Relaxed structures from a DFT study of Al on Zn's site near the interface of amorphous Al2O3 on amorphous InGaZn4O7

They can include metastable forms and reference structures, such as a clean host or a free molecule. Learned potentials proposed many of the starting structures, and made any amorphous part.

A periodic cell (Al53Ga11In11O155Zn43, charge +1), relaxed in r2SCAN:
273
Lattice="11 0 0 0 11 0 0 0 25.5228" pbc="T T T"
O 2.132 0.351 0.001
Al 3.591 1.355 0.055
Zn 3.589 4.425 0.07
Zn 0.49 1.34 0.231
O 5.628 3.994 0.213
O 8.551 7.712 0.169
Zn 2.225 6.945 0.346
Zn 4.98 8.588 0.259
Ga 6.599 0.409 0.45
Al 10.617 4.594 0.387
Zn 10.504 7.894 0.412
O 7.024 9.682 0.54
In 7.413 5.774 0.555
O 3.145 8.844 0.762
O 5.859 7.208 1.3
Al 8.514 2.012 1.478
O 2.951 5.6 1.455
O 4.049 1.838 1.704
O 10.184 1.436 1.794
O 7.006 1.166 2.091
O 7.951 3.562 2.107
O 0.823 7.611 2.111
In 7.658 8.326 2.066
O 10.742 4.545 2.164
In 5.771 3.155 2.3
Zn 4.439 6.488 2.389
O 8.163 6.33 2.492
Zn 1.293 5.644 2.568
Zn 2.366 8.883 2.595
Zn 10.725 10.776 2.761
O 1.696 10.68 2.939
Ga 3.094 0.931 3.039
O 9.489 9.296 3.043
O 4.881 4.829 3.308
In 9.007 4.744 3.558
Zn 10.625 7.749 3.643
O 3.761 7.886 3.612
O 6.852 9.486 3.578
Zn 0.284 2.288 3.71
O 2.229 2.401 3.821
O 4.421 10.968 3.843
Zn 6.331 0.595 3.87
O 5.716 2.46 4.33
O 1.942 5.512 4.445
Zn 5.194 8.911 4.446
O 10.646 0.583 4.636
Ga 8.427 9.796 4.556
In 3.375 3.9 4.692
O 10.19 3.414 4.831
Zn 5.827 5.701 4.778
O 9.947 6.34 4.914
O 0.953 8.452 4.937
Zn 2.611 7.325 5.105
O 7.814 0.349 5.302
O 7.638 4.957 5.263
Zn 1.07 10.388 5.266
O 6.41 7.334 5.55
Zn 4.348 0.482 5.731
In 0.377 4.882 5.758
O 8.932 8.627 5.834
Ga 8.177 6.789 5.9
Zn 9.464 1.509 5.952
O 4.704 4.623 6.059
O 2.514 0.257 6.234
In 6.524 3.227 6.168
O 5.219 9.762 6.175
O 1.873 3.614 6.63
In 10.753 7.995 6.693
O 3.31 7.786 6.832
Zn 6.741 10.839 6.944
O 5.454 1.454 7.02
Zn 1.58 1.676 7.048
O 8.198 2.345 7.167
Zn 5.444 8.173 7.241
O 0.622 6.204 7.408
O 0.762 9.602 7.438
Zn 2.809 9.611 7.474
O 10.755 1.513 7.593
O 8.829 6.882 7.715
Zn 4.737 5.116 7.942
O 6.305 4.042 8.182
Zn 2.43 6.802 8.212
O 6.827 9.611 8.433
Zn 9.722 2.868 8.536
Ga 2.024 3.865 8.505
O 5.632 6.761 8.518
Zn 4.279 1.2 8.564
Zn 0.069 10.903 8.678
Zn 7.016 2.351 8.808
O 2.608 2.147 8.874
Zn 7.329 5.624 8.867
Zn 10.275 5.726 8.943
O 3.895 10.316 8.923
O 3.174 5.151 9.1
In 8.413 8.502 9.193
O 8.826 4.464 9.319
O 0.444 4.049 9.391
O 9.554 10.165 9.706
O 2.322 7.8 9.794
O 5.712 1.403 9.933
O 8.594 2.052 10.076
Zn 5.727 10.226 10.065
O 10.416 7.192 10.208
O 1.202 0.007 10.266
O 7.546 7.059 10.412
Zn 5.542 7.281 10.382
In 2.873 9.633 10.7
Ga 8.575 0.385 10.831
In 2.179 1.732 10.981
Ga 1.067 7.303 11.014
Ga 8.447 3.69 11.103
Zn 3.478 5.133 11.221
O 4.781 8.84 11.231
O 6.621 3.927 11.313
O 7.202 10.348 11.335
Ga 5.43 2.494 11.381
Zn 0.434 4.421 11.362
Zn 10.82 10.036 11.431
O 3.727 3.215 11.495
Zn 8.984 6.956 11.747
O 3.519 0.34 11.804
O 9.627 4.963 11.816
O 4.952 6.154 11.932
O 1.709 5.812 12.002
O 1.207 8.831 12.029
O 0.733 2.686 12.144
O 9.779 0.444 12.207
O 9.412 8.659 12.633
Zn 6.481 5.315 12.754
O 8.457 2.669 12.867
Zn 4.747 7.854 12.975
Zn 7.759 9.593 13.022
O 5.653 1.644 13.111
Ga 10.191 2.016 13.134
Al 4.141 0.554 13.41
O 8.01 6.244 13.592
Zn 0.02 8.595 13.679
Zn 9.674 5.292 13.777
O 3.015 7.551 13.859
Zn 4.312 3.293 14.04
Al 2.003 6.099 14.005
Ga 7.117 2.446 14.103
Zn 1.581 2.703 14.136
O 6.35 8.334 14.09
O 2.718 4.454 14.2
O 0.216 6.679 14.203
O 3.207 1.689 14.273
O 6.183 4.094 14.315
O 4.232 9.998 14.316
O 0.223 1.258 14.401
O 10.513 3.729 14.375
O 7.215 10.653 14.59
O 1.238 9.631 14.823
Al 2.862 8.935 14.93
Al 7.58 7.322 14.956
Al 5.792 9.774 15.231
Al 0.367 0.007 15.541
O 7.793 1.909 15.751
O 9.055 7.836 15.826
O 9.71 10.437 15.946
Al 8.127 0.202 15.965
Al 5.886 4.793 16.041
O 4.342 5.721 15.989
O 1.814 6.037 15.967
Al 0.169 6.73 16.035
O 4.581 3.272 16.136
Al 10.74 3.781 16.097
Al 2.953 4.464 16.12
O 1.482 3.278 16.235
O 6.832 6.384 16.223
O 5.319 0.183 16.524
O 10.088 5.427 16.564
O 3.181 8.433 16.583
O 6.357 8.913 16.683
O 0.903 0.539 17.049
O 7.377 4.163 16.972
Al 9.725 8.982 16.962
Al 4.822 1.804 17.083
O 0.324 8.206 17.062
O 9.841 2.865 17.234
Al 3.496 6.522 17.385
Al 1.597 2.014 17.502
Al 7.943 2.544 17.52
Al 8.521 5.394 17.511
O 7.721 0.039 17.714
Al 6.41 7.477 17.785
Al 1.912 8.671 17.819
O 3.266 1.559 17.916
O 3.053 4.754 17.906
Al 6.061 10.261 17.943
O 6.142 2.347 18.202
O 5.009 6.58 18.42
O 7.766 6.617 18.562
O 2.407 7.216 18.622
O 9.462 9.449 18.664
O 2.192 10.052 18.839
O 1.077 2.952 18.905
O 8.764 1.921 19.097
Al 10.182 3.087 19.092
O 9.16 4.591 19.07
O 5.97 8.849 19.066
Al 8.924 0.16 19.236
Al 3.291 0.372 19.231
O 5.051 0.145 19.281
Al 2.481 4.193 19.444
Al 5.709 3.119 19.712
O 3.905 3.126 20.085
O 6.432 4.709 20.054
O 1.129 5.29 20.076
Al 8.176 5.629 20.133
Al 5.173 5.955 20.063
Al 9.983 8.52 20.06
O 0.71 8.42 20.16
O 10.655 0.265 20.267
Al 2.01 6.968 20.33
Al 1.164 10.156 20.42
O 9.319 7.006 20.458
O 3.559 5.604 20.641
Al 5.014 8.679 20.552
O 7.734 10.842 20.566
O 2.427 0.447 20.791
Al 6.069 0.371 20.777
O 10.523 3.033 20.94
O 3.289 8.367 20.982
O 5.853 2.072 21.138
O 5.83 7.192 21.171
Al 0.578 4.348 21.43
O 9.495 9.202 21.646
O 5.29 10.036 21.637
Al 10.73 1.437 21.678
Al 4.186 2.649 21.834
O 8.379 5.535 22.012
O 2.197 3.753 22.075
O 1.812 6.644 22.141
Al 9.014 7.291 22.18
Al 8.374 10.497 22.235
O 0.925 10.091 22.366
Al 3.271 5.353 22.51
Al 2.322 0.339 22.586
O 9.228 1.133 22.552
Al 2.941 8.088 22.747
O 3.926 1.173 22.793
O 4.69 4.082 22.816
O 1.044 1.637 22.964
O 10.795 4.793 22.979
Al 5.943 7.246 23.038
O 7.619 7.933 22.996
O 6.835 0.331 23.09
O 4.183 6.852 23.163
Al 8.96 4.573 23.329
O 10.413 7.494 23.276
O 7.546 3.365 23.399
Al 10.59 9.316 23.363
Al 5.047 10.595 23.358
O 3.228 9.866 23.492
Al 7.909 1.66 23.587
Al 0.797 6.358 23.658
Al 1.63 3.287 23.818
O 8.948 9.949 23.902
Al 6.034 4.213 23.952
O 5.729 8.889 24.044
O 2.276 5.112 24.109
O 6.499 5.883 24.119
O 1.898 7.882 24.222
Al 7.7 8.865 24.54
O 3.034 2.778 24.808
Al 2.074 9.591 25.007
O 5.008 0.407 25.08
O 9.025 4.737 25.114
O 0.257 9.554 25.096
O 0.377 3.173 25.165
O 8.023 1.519 25.35
O 0.318 6.143 25.428

A periodic cell (Al53Ga11In11O155Zn43, charge +1), relaxed in r2SCAN:
273
Lattice="11 0 0 0 11 0 0 0 25.5228" pbc="T T T"
O 6.056 3.542 0.056
O 8.535 7.762 0.135
Zn 3.094 4.371 0.161
Zn 0.589 1.317 0.282
Al 10.636 4.491 0.393
Zn 10.491 7.908 0.435
Zn 5.046 8.682 0.377
Ga 6.684 0.525 0.463
Zn 2.157 7.064 0.466
O 7.069 9.782 0.557
Al 7.702 3.015 0.659
In 7.505 5.964 0.675
O 3.174 8.884 0.796
O 2.935 5.648 1.476
O 5.961 7.286 1.46
O 3.878 1.956 1.664
O 10.614 1.543 1.873
O 6.887 1.64 1.909
O 7.6 4.179 2.035
O 0.865 7.619 2.072
In 7.769 8.534 2.132
O 10.791 4.492 2.179
In 5.508 3.234 2.408
Zn 4.433 6.575 2.432
O 8.681 6.66 2.538
Zn 1.267 5.722 2.644
Zn 2.363 8.944 2.659
Zn 10.75 10.922 2.808
O 9.565 9.395 2.959
Ga 3.041 1.01 3.077
O 1.722 10.702 3.085
Zn 0.294 2.749 3.209
O 4.742 4.92 3.386
In 8.936 4.852 3.613
Zn 10.485 7.733 3.561
O 3.794 7.971 3.64
O 6.969 9.723 3.608
O 4.487 0.106 3.759
Zn 6.432 0.735 3.776
O 2.183 2.5 3.834
O 5.664 2.528 4.389
Zn 5.29 9.043 4.416
O 1.878 5.545 4.491
Ga 8.693 10.088 4.611
O 10.181 3.41 4.732
O 10.318 0.202 4.81
In 3.281 3.94 4.83
Zn 5.715 5.782 4.871
O 0.913 8.411 4.851
O 9.925 6.344 5.016
Zn 2.595 7.371 5.102
O 7.553 5.058 5.244
Zn 1.04 10.361 5.268
O 7.714 0.501 5.356
O 6.361 7.444 5.514
Zn 4.365 0.606 5.652
In 0.305 4.873 5.799
O 8.929 8.687 5.777
Zn 9.472 1.622 5.927
Ga 8.131 6.914 5.896
O 2.511 0.311 6.149
O 4.664 4.672 6.128
In 6.515 3.282 6.197
O 5.078 9.819 6.181
In 10.743 8.009 6.633
O 1.841 3.642 6.651
O 3.298 7.773 6.835
Zn 6.674 10.855 6.899
O 5.436 1.514 7.027
Zn 1.578 1.679 7.038
O 8.251 2.513 7.164
Zn 5.405 8.216 7.237
O 0.583 6.223 7.436
O 0.818 9.584 7.397
Zn 2.904 9.665 7.371
O 10.762 1.537 7.588
O 8.763 6.948 7.714
Zn 4.724 5.152 8.016
O 6.296 4.083 8.214
Zn 2.38 6.841 8.221
O 6.774 9.637 8.392
Ga 2.012 3.876 8.528
O 5.633 6.806 8.518
Zn 4.284 1.227 8.564
Zn 9.756 2.908 8.556
Zn 0.09 10.886 8.626
Zn 7.04 2.392 8.801
O 2.603 2.158 8.87
Zn 7.342 5.672 8.852
O 3.888 10.344 8.913
Zn 10.269 5.765 8.963
O 3.142 5.172 9.126
In 8.36 8.555 9.18
O 8.825 4.509 9.342
O 0.429 4.047 9.407
O 9.559 10.181 9.665
O 2.362 7.773 9.842
O 5.733 1.421 9.925
O 8.605 2.076 10.072
Zn 5.715 10.256 10.056
O 1.194 0.003 10.244
O 10.444 7.196 10.246
O 7.549 7.097 10.419
Zn 5.543 7.305 10.387
In 2.869 9.641 10.675
Ga 8.592 0.399 10.805
In 2.171 1.728 10.971
Ga 8.447 3.71 11.107
Ga 1.09 7.299 11.052
Zn 3.479 5.137 11.227
O 4.785 8.867 11.234
O 6.622 3.93 11.331
O 7.233 10.326 11.29
Ga 5.431 2.498 11.378
Zn 0.432 4.424 11.378
Zn 10.816 10.02 11.406
O 3.727 3.214 11.496
Zn 8.995 6.967 11.739
O 3.516 0.344 11.793
O 9.63 4.969 11.833
O 4.956 6.164 11.927
O 1.715 5.799 12.034
O 1.214 8.845 12.041
O 0.739 2.683 12.148
O 9.788 0.443 12.186
O 9.417 8.665 12.64
Zn 6.478 5.323 12.76
O 8.465 2.666 12.87
Zn 4.739 7.863 12.966
Zn 7.753 9.588 13.003
O 5.656 1.635 13.107
Ga 10.195 2.007 13.126
Al 4.139 0.545 13.401
O 8.009 6.24 13.6
Zn 0.024 8.596 13.684
Zn 9.675 5.295 13.789
O 3.018 7.539 13.866
Zn 4.315 3.279 14.036
Al 2.01 6.083 14.013
Ga 7.121 2.439 14.097
Zn 1.584 2.695 14.135
O 6.343 8.319 14.091
O 2.726 4.439 14.214
O 0.226 6.678 14.219
O 3.209 1.675 14.274
O 6.184 4.084 14.317
O 4.232 9.989 14.309
O 0.217 1.258 14.406
O 10.528 3.735 14.378
O 7.212 10.632 14.585
O 1.245 9.63 14.832
Al 2.865 8.928 14.927
Al 7.572 7.314 14.961
Al 5.788 9.755 15.232
Al 0.373 0.006 15.544
O 7.796 1.889 15.747
O 9.043 7.828 15.83
O 9.718 10.426 15.942
Al 8.13 0.181 15.953
Al 5.892 4.772 16.043
O 4.35 5.698 16.003
O 1.826 6.014 15.983
Al 0.186 6.709 16.046
O 4.586 3.249 16.139
Al 10.749 3.773 16.099
Al 2.963 4.436 16.131
O 1.487 3.26 16.247
O 6.845 6.362 16.237
O 5.319 0.157 16.531
O 10.092 5.419 16.578
O 3.192 8.42 16.577
O 6.343 8.885 16.686
O 7.379 4.143 16.974
Al 9.733 8.967 16.95
O 0.902 0.53 17.059
Al 4.826 1.779 17.08
O 0.331 8.19 17.059
O 9.844 2.856 17.231
Al 3.5 6.491 17.394
Al 1.605 2 17.516
Al 7.951 2.525 17.51
Al 8.514 5.384 17.511
O 7.727 10.999 17.701
Al 6.407 7.453 17.793
Al 1.925 8.652 17.807
O 3.275 1.537 17.925
O 3.061 4.722 17.924
Al 6.063 10.233 17.948
O 6.154 2.315 18.194
O 5.012 6.548 18.435
O 7.764 6.6 18.581
O 2.415 7.199 18.618
O 9.468 9.408 18.656
O 2.205 10.027 18.835
O 1.08 2.932 18.922
O 8.775 1.885 19.084
Al 10.178 3.07 19.08
O 9.145 4.565 19.074
O 5.967 8.817 19.073
Al 8.927 0.12 19.208
Al 3.306 0.342 19.233
O 5.064 0.118 19.296
Al 2.488 4.175 19.471
Al 5.728 3.076 19.706
Al 9.992 8.463 20.039
O 3.928 3.088 20.1
O 6.437 4.67 20.063
O 1.113 5.294 20.059
Al 8.166 5.607 20.14
Al 5.172 5.911 20.073
O 10.678 0.233 20.244
O 0.717 8.393 20.15
Al 2.003 6.956 20.324
Al 1.176 10.123 20.409
O 9.351 6.945 20.474
O 7.738 10.779 20.529
O 3.547 5.567 20.635
Al 5.011 8.622 20.556
Al 6.081 0.305 20.803
O 2.446 0.404 20.794
O 10.502 3.033 20.933
O 3.285 8.318 20.985
O 5.889 2.027 21.138
O 5.828 7.141 21.192
Al 0.535 4.37 21.411
Al 10.741 1.42 21.625
O 9.505 9.148 21.623
O 5.278 9.97 21.647
Al 4.248 2.6 21.829
O 2.154 3.762 22.029
O 8.335 5.554 22.055
O 1.796 6.628 22.147
Al 9.012 7.29 22.186
Al 8.4 10.444 22.186
O 0.942 10.047 22.369
O 9.226 1.092 22.458
Al 3.255 5.325 22.497
Al 2.333 0.295 22.585
O 3.94 1.137 22.799
O 4.696 4.069 22.789
Al 2.94 8.043 22.756
O 1.054 1.61 22.911
O 6.832 0.272 22.998
O 10.735 4.771 22.98
O 7.605 7.928 23.001
Al 5.943 7.212 23.079
O 7.551 3.354 23.237
O 4.184 6.808 23.169
Al 8.948 4.51 23.296
O 10.412 7.482 23.29
Al 7.877 1.638 23.42
Al 10.609 9.299 23.376
Al 5.056 10.546 23.372
O 3.253 9.806 23.481
Al 1.631 3.223 23.727
Al 0.784 6.338 23.684
Al 6.056 4.188 23.906
O 8.963 9.945 23.87
O 2.195 5.084 24.069
O 5.746 8.861 24.112
O 6.479 5.859 24.249
O 1.912 7.832 24.261
Al 7.682 8.911 24.524
O 3.112 2.802 24.708
Al 2.109 9.582 24.995
O 5.061 0.395 25.089
O 0.496 3.168 25.148
O 0.289 9.533 25.095
O 8.03 1.583 25.174
O 8.928 4.362 25.235
O 2.204 0.354 25.392
O 0.191 6.085 25.425
Al 3.647 1.37 25.519

A periodic cell (Al53Ga11In11O155Zn43, charge +1), relaxed in HSE06:
273
Lattice="11 0 0 0 11 0 0 0 25.5228" pbc="T T T"
Al 3.618 1.367 0.032
Zn 0.489 1.291 0.098
Zn 3.614 4.43 0.057
O 5.637 3.978 0.207
O 8.578 7.754 0.164
Al 10.662 4.596 0.338
Zn 2.248 6.987 0.345
Zn 5.035 8.627 0.288
Ga 6.627 0.428 0.444
Zn 10.532 7.938 0.427
In 7.48 5.855 0.533
O 7.03 9.697 0.538
O 3.176 8.864 0.749
O 5.923 7.238 1.324
O 2.998 5.633 1.424
Al 8.526 2.04 1.479
O 4.057 1.855 1.68
O 10.225 1.512 1.797
O 7.021 1.198 2.078
O 7.98 3.58 2.125
O 10.867 4.479 2.121
O 0.87 7.624 2.104
In 7.718 8.376 2.091
In 5.783 3.171 2.28
Zn 4.472 6.522 2.381
O 8.272 6.354 2.451
Zn 1.356 5.719 2.553
Zn 2.402 8.935 2.599
Zn 10.755 10.842 2.797
O 9.539 9.285 2.913
O 1.693 10.728 2.901
Ga 3.073 0.975 3.016
Zn 0.311 2.788 3.136
O 4.891 4.847 3.286
In 8.949 4.764 3.603
Zn 10.612 7.768 3.63
O 3.797 7.917 3.615
O 6.962 9.538 3.607
O 2.184 2.478 3.716
O 4.404 0.034 3.833
Zn 6.326 0.601 3.875
O 5.725 2.507 4.299
O 1.955 5.494 4.431
Zn 5.316 8.887 4.449
In 3.386 3.903 4.624
Ga 8.635 9.965 4.557
O 10.271 0.13 4.742
O 10.229 3.35 4.696
Zn 5.793 5.672 4.814
O 9.975 6.273 4.884
O 0.943 8.392 4.948
Zn 2.627 7.34 5.091
O 7.618 4.994 5.281
O 7.698 0.369 5.355
Zn 0.911 10.31 5.414
O 6.348 7.332 5.551
Zn 4.252 0.427 5.725
In 0.379 4.831 5.711
O 8.957 8.569 5.7
Zn 9.428 1.531 5.917
Ga 8.128 6.832 5.876
O 4.66 4.585 6.05
O 2.411 0.225 6.225
In 6.475 3.187 6.172
O 5.116 9.723 6.18
O 1.829 3.603 6.645
In 10.709 7.914 6.67
O 3.259 7.745 6.861
Zn 6.644 10.798 6.918
O 5.372 1.441 6.989
Zn 1.551 1.683 7.051
O 8.194 2.414 7.147
Zn 5.356 8.136 7.25
O 0.564 6.138 7.399
O 0.699 9.522 7.45
Zn 2.772 9.583 7.482
O 10.718 1.48 7.57
O 8.792 6.934 7.691
Zn 4.697 5.097 7.943
O 6.266 4.029 8.166
Zn 2.348 6.776 8.23
O 6.767 9.61 8.439
Zn 9.708 2.854 8.539
Ga 1.978 3.851 8.514
O 5.612 6.734 8.529
Zn 4.253 1.198 8.569
Zn 0.034 10.869 8.668
Zn 7.01 2.371 8.812
O 2.57 2.137 8.882
Zn 7.301 5.613 8.853
O 3.846 10.316 8.928
Zn 10.253 5.71 8.968
O 3.132 5.131 9.095
In 8.347 8.513 9.164
O 8.79 4.465 9.33
O 0.406 4.016 9.411
O 9.509 10.141 9.698
O 2.315 7.785 9.813
O 5.696 1.409 9.928
O 8.577 2.048 10.081
Zn 5.704 10.238 10.087
O 10.439 7.147 10.245
O 1.179 10.984 10.256
O 7.543 7.078 10.404
Zn 5.532 7.27 10.394
In 2.853 9.624 10.7
Ga 8.567 0.38 10.831
In 2.155 1.705 10.978
Ga 1.081 7.282 11.046
Ga 8.432 3.681 11.113
Zn 3.474 5.108 11.245
O 4.76 8.836 11.228
O 6.612 3.901 11.345
Ga 5.41 2.477 11.391
Zn 0.418 4.406 11.387
Zn 10.793 9.994 11.413
O 7.185 10.374 11.357
O 3.709 3.187 11.477
Zn 8.983 6.96 11.736
O 3.489 0.325 11.818
O 9.608 4.944 11.834
O 4.95 6.147 11.945
O 1.71 5.791 12.028
O 1.203 8.822 12.037
O 9.787 0.436 12.182
O 0.733 2.664 12.152
O 9.415 8.659 12.643
Zn 6.474 5.3 12.779
O 8.462 2.648 12.889
Zn 4.737 7.858 12.979
Zn 7.759 9.595 13.029
O 5.635 1.642 13.128
Ga 10.192 1.989 13.129
Al 4.119 0.55 13.419
O 8.004 6.247 13.608
Zn 0.029 8.59 13.693
Zn 9.671 5.293 13.793
O 3.013 7.553 13.882
Al 2.011 6.094 14.035
Ga 7.117 2.43 14.116
Zn 4.313 3.27 14.092
O 6.349 8.341 14.098
Zn 1.568 2.707 14.151
O 2.73 4.453 14.226
O 0.227 6.68 14.23
O 3.191 1.683 14.281
O 6.186 4.077 14.34
O 4.228 10.001 14.336
O 0.201 1.259 14.422
O 10.537 3.743 14.391
O 7.221 10.653 14.609
O 1.239 9.64 14.846
Al 7.571 7.326 14.969
Al 2.858 8.937 14.95
Al 5.795 9.777 15.24
Al 0.368 0.015 15.563
O 7.795 1.903 15.773
O 9.037 7.846 15.845
Al 8.126 0.197 15.988
O 4.346 5.711 16.01
O 1.825 6.033 15.989
O 9.714 10.441 15.971
Al 10.755 3.793 16.108
Al 2.961 4.463 16.143
Al 5.892 4.79 16.058
Al 0.187 6.727 16.055
O 4.589 3.265 16.167
O 6.819 6.386 16.229
O 1.491 3.284 16.256
O 5.332 0.186 16.542
O 10.098 5.437 16.58
O 3.176 8.428 16.598
O 6.347 8.911 16.691
O 7.388 4.17 16.983
Al 9.726 8.98 16.973
O 0.91 0.558 17.062
Al 4.839 1.8 17.114
O 0.323 8.201 17.075
O 9.847 2.894 17.247
Al 3.501 6.519 17.399
Al 1.611 2.025 17.521
Al 7.959 2.554 17.527
Al 8.54 5.384 17.532
O 7.727 0.022 17.733
Al 6.416 7.471 17.787
Al 1.911 8.664 17.833
O 3.277 1.558 17.936
O 3.063 4.754 17.926
Al 6.07 10.253 17.95
O 6.161 2.353 18.221
O 5.013 6.588 18.434
O 7.773 6.611 18.564
O 2.411 7.212 18.632
O 9.48 9.453 18.675
O 2.196 10.049 18.844
O 1.089 2.961 18.921
O 8.788 1.915 19.088
Al 10.194 3.092 19.1
O 9.167 4.593 19.093
O 5.989 8.847 19.074
Al 8.936 0.157 19.239
Al 3.3 0.36 19.235
O 5.06 0.14 19.285
Al 2.497 4.198 19.464
Al 5.724 3.13 19.724
O 3.927 3.138 20.101
O 6.441 4.719 20.066
O 1.145 5.295 20.089
Al 8.181 5.642 20.142
Al 5.184 5.965 20.074
Al 9.998 8.529 20.07
O 0.724 8.423 20.167
O 10.668 0.265 20.274
Al 2.029 6.97 20.338
Al 1.175 10.159 20.425
O 9.314 7.025 20.463
Al 5.039 8.682 20.558
O 7.753 10.854 20.575
O 3.573 5.608 20.651
O 2.44 0.445 20.789
Al 6.085 0.375 20.772
O 10.538 3.034 20.948
O 3.315 8.367 20.981
O 5.872 2.074 21.14
O 5.847 7.196 21.182
Al 0.589 4.352 21.435
O 5.319 10.042 21.638
Al 10.752 1.436 21.676
O 9.512 9.212 21.654
Al 4.217 2.654 21.842
O 8.394 5.547 22.017
O 2.208 3.759 22.071
O 1.834 6.653 22.143
Al 9.028 7.302 22.186
Al 8.397 10.513 22.238
O 0.944 10.1 22.363
Al 3.284 5.357 22.512
Al 2.345 0.339 22.581
O 9.254 1.143 22.559
Al 2.968 8.088 22.742
O 3.944 1.176 22.789
O 4.71 4.085 22.829
O 1.064 1.635 22.963
O 10.806 4.806 22.978
Al 5.961 7.255 23.046
O 7.637 7.938 23.007
O 6.863 0.34 23.096
O 4.203 6.852 23.167
Al 8.976 4.584 23.329
O 10.434 7.504 23.271
O 7.57 3.374 23.412
Al 10.611 9.322 23.353
Al 5.072 10.598 23.356
O 3.256 9.866 23.474
Al 7.935 1.669 23.589
Al 0.818 6.371 23.656
Al 1.655 3.296 23.802
O 8.971 9.961 23.9
Al 6.056 4.221 23.968
O 5.748 8.897 24.043
O 2.282 5.117 24.101
O 6.519 5.891 24.134
O 1.915 7.897 24.21
Al 7.716 8.887 24.538
O 3.043 2.788 24.798
Al 2.11 9.601 24.986
O 5.039 0.424 25.07
O 0.386 3.158 25.129
O 9.053 4.75 25.113
O 0.288 9.589 25.076
O 8.065 1.525 25.351
O 0.336 6.163 25.429
O 2.169 0.357 25.477
